Compound & Symmetry & Case & Theory & Remark & Result \\
\hline
zinc blende silicon carbide & - & Ge on the C site (Ge(C)), charge state +2, 2 unpaired electrons, free-carrier scattering neglected, defect concentration 1 × 10²⁰ cm⁻³ & PBEsol (partly with r²SCAN force constants) + T-matrix and Boltzmann transport & the same calculation in r2SCAN missed its lab check on dopants that give free carriers; the defect's scattering is probably a little low; leaves out scattering by the defect's spin or reorientation; rough, as its electronic state depends on the k-points & mean phonon-defect scattering rate (2 THz) 0.97 ns⁻¹; mean phonon-defect scattering rate (3 THz) 10 ns⁻¹; mean phonon-defect scattering rate (4 THz) 260 ns⁻¹; mean phonon-defect scattering rate (6 THz) 130 ns⁻¹; mean phonon-defect scattering rate (8 THz) 170 ns⁻¹; mean phonon-defect scattering rate (12 THz) 150 ns⁻¹ \\
wurtzite ZnO & P63mc & interstitial Cu, charge +1, no free-carrier scattering, 1e20 defects/cm³ & HSE06 (partly with r²SCAN force constants) + T-matrix and Boltzmann transport & the same calculation in r2SCAN missed its lab check on dopants that give free carriers; the defect's scattering is probably a little low; the longest shear waves are probably too slow & mean phonon-defect scattering rate (0.5 THz) 0.046 ns⁻¹; mean phonon-defect scattering rate (1 THz) 0.52 ns⁻¹ \\
diamond (carbon) & - & substitutional Zr impurity (Zr(C)), neutral, defect concentration 1 × 10²⁰ cm⁻³ & PBEsol (partly with r²SCAN force constants) + T-matrix and Boltzmann transport & the same calculation in r2SCAN missed its lab check; from a small supercell, whose images affect the defect strongly & mean phonon-defect scattering rate (4 THz) 6.3 ns⁻¹; mean phonon-defect scattering rate (6 THz) 320 ns⁻¹; mean phonon-defect scattering rate (8 THz) 370 ns⁻¹; mean phonon-defect scattering rate (12 THz) 85 ns⁻¹; mean phonon-defect scattering rate (16 THz) 160 ns⁻¹; mean phonon-defect scattering rate (24 THz) 150 ns⁻¹ \\
zinc-blende GeSi & F-43m & Sn on Ge's site, ordered model, neutral, 1e20 defects/cm³ & HSE06 (partly with r²SCAN force constants) + T-matrix and Boltzmann transport & the same calculation in r2SCAN missed its lab check; the real, disordered material conducts heat much less well & mean phonon-defect scattering rate (0.5 THz) 0.0047 ns⁻¹; mean phonon-defect scattering rate (1 THz) 0.094 ns⁻¹; mean phonon-defect scattering rate (1.5 THz) 0.75 ns⁻¹; mean phonon-defect scattering rate (2 THz) 6.5 ns⁻¹; mean phonon-defect scattering rate (3 THz) 57 ns⁻¹; mean phonon-defect scattering rate (4 THz) 30 ns⁻¹ \\
wurtzite gallium nitride & No. 186 & Er on the Ga site (Er(Ga)), neutral, defect concentration 1 × 10²⁰ cm⁻³ & r²SCAN + T-matrix and Boltzmann transport & this method missed its lab check & mean phonon-defect scattering rate (1 THz) 0.29 ns⁻¹; mean phonon-defect scattering rate (1.5 THz) 2.2 ns⁻¹; mean phonon-defect scattering rate (2 THz) 15 ns⁻¹; mean phonon-defect scattering rate (3 THz) 220 ns⁻¹; mean phonon-defect scattering rate (4 THz) 61 ns⁻¹; mean phonon-defect scattering rate (6 THz) 38 ns⁻¹ \\
β-gallium oxide & No. 12 & oxygen monovacancy (V_O), threefold-coordinated O site with two octahedral Ga neighbors, neutral charge state, defect concentration 1×10²⁰ cm⁻³ & HSE06 (partly with r²SCAN force constants) + T-matrix and Boltzmann transport & the same calculation in r2SCAN missed its lab check; a lower structure may have been missed; this charge state may not be the stable one & mean phonon-defect scattering rate (1.5 THz) 120 ns⁻¹; mean phonon-defect scattering rate (2 THz) 20 ns⁻¹; mean phonon-defect scattering rate (3 THz) 19 ns⁻¹; mean phonon-defect scattering rate (4 THz) 47 ns⁻¹; mean phonon-defect scattering rate (6 THz) 54 ns⁻¹ \\
wurtzite aluminum nitride & - & Zn interstitial defect (Zn(i)), defects of charge +2 at 1 × 10²⁰ cm⁻³, no scattering by free electrons or holes & HSE06 (partly with r²SCAN force constants) + T-matrix and Boltzmann transport & the same calculation in r2SCAN missed its lab check on dopants that give free carriers; the defect's scattering is probably a little low & mean phonon-defect scattering rate (2 THz) 2.2 ns⁻¹; mean phonon-defect scattering rate (3 THz) 220 ns⁻¹; mean phonon-defect scattering rate (4 THz) 170 ns⁻¹; mean phonon-defect scattering rate (6 THz) 93 ns⁻¹; mean phonon-defect scattering rate (8 THz) 140 ns⁻¹; mean phonon-defect scattering rate (12 THz) 190 ns⁻¹ \\
boron nitride (BN) & No. 216 & As on the B site (As(B)), neutral, defect concentration 1 × 10²⁰ cm⁻³ & PBEsol (partly with r²SCAN force constants) + T-matrix and Boltzmann transport & the same calculation in r2SCAN missed its lab check; from a small supercell, whose images affect the defect strongly & mean phonon-defect scattering rate (3 THz) 1.3 ns⁻¹; mean phonon-defect scattering rate (4 THz) 5.6 ns⁻¹; mean phonon-defect scattering rate (6 THz) 170 ns⁻¹; mean phonon-defect scattering rate (8 THz) 340 ns⁻¹; mean phonon-defect scattering rate (12 THz) 220 ns⁻¹; mean phonon-defect scattering rate (16 THz) 170 ns⁻¹ \\
zinc-blende AlP & F-43m & Na on Al's site, charge -2, no free-carrier scattering, 1e20 defects/cm³ & r²SCAN + T-matrix and Boltzmann transport & this method missed its lab check on dopants that give free carriers; the defect's scattering is probably a little low & mean phonon-defect scattering rate (1 THz) 0.29 ns⁻¹; mean phonon-defect scattering rate (1.5 THz) 1.8 ns⁻¹; mean phonon-defect scattering rate (2 THz) 13 ns⁻¹; mean phonon-defect scattering rate (3 THz) 120 ns⁻¹; mean phonon-defect scattering rate (4 THz) 120 ns⁻¹; mean phonon-defect scattering rate (6 THz) 92 ns⁻¹ \\
zinc blende gallium arsenide & No. 216 & P interstitial defect (P(i)), defects of charge +1 at 1 × 10²⁰ cm⁻³, no scattering by free electrons or holes & r²SCAN + T-matrix and Boltzmann transport & this method missed its lab check on dopants that give free carriers; the defect's scattering is probably a little low & mean phonon-defect scattering rate (0.5 THz) 0.44 ns⁻¹; mean phonon-defect scattering rate (1 THz) 21 ns⁻¹; mean phonon-defect scattering rate (1.5 THz) 87 ns⁻¹; mean phonon-defect scattering rate (2 THz) 78 ns⁻¹; mean phonon-defect scattering rate (3 THz) 69 ns⁻¹; mean phonon-defect scattering rate (4 THz) 50 ns⁻¹ \\
monoclinic hafnium oxide & No. 14 & Ca on the Hf site (Ca(Hf)), defects of charge -2 at 1 × 10²⁰ cm⁻³, no scattering by free electrons or holes & HSE06 (partly with r²SCAN force constants) + T-matrix and Boltzmann transport & the same calculation in r2SCAN missed its lab check on dopants that give free carriers; the defect's scattering is probably a little low; the host's anharmonic force constants fit less well than usual & mean phonon-defect scattering rate (1.5 THz) 1.9 ns⁻¹; mean phonon-defect scattering rate (2 THz) 5.3 ns⁻¹; mean phonon-defect scattering rate (3 THz) 28 ns⁻¹; mean phonon-defect scattering rate (4 THz) 65 ns⁻¹; mean phonon-defect scattering rate (6 THz) 86 ns⁻¹; mean phonon-defect scattering rate (8 THz) 92 ns⁻¹ \\
corundum (alumina) & - & W on the Al site (W(Al)), defect conc. 1E20/cm³, zero charge, 3 unpaired e⁻ & HSE06 (partly with r²SCAN force constants) + T-matrix and Boltzmann transport & the same calculation in r2SCAN missed its lab check; leaves out scattering by the defect's spin or reorientation & mean phonon-defect scattering rate (2 THz) 4.3 ns⁻¹; mean phonon-defect scattering rate (3 THz) 47 ns⁻¹; mean phonon-defect scattering rate (4 THz) 410 ns⁻¹; mean phonon-defect scattering rate (6 THz) 150 ns⁻¹; mean phonon-defect scattering rate (8 THz) 110 ns⁻¹; mean phonon-defect scattering rate (12 THz) 130 ns⁻¹ \\